compound & case & theory & remark & conduction band offset (GaS's edge minus the polar layer's) [eV] & conduction band edge of GaS relative to the vacuum below the polar layer [eV] \\
\hline
GaS/CuBiP$_2$S$_6$ heterostructure (monolayer on polar monolayer) & polar layer strained into a √3×√3 on 1×1 coincidence cell at 30° rotation, with both its copper side and its dipole facing GaS & r2SCAN+rVV10 & not checked against measurements & -0.077 & -4.081 \\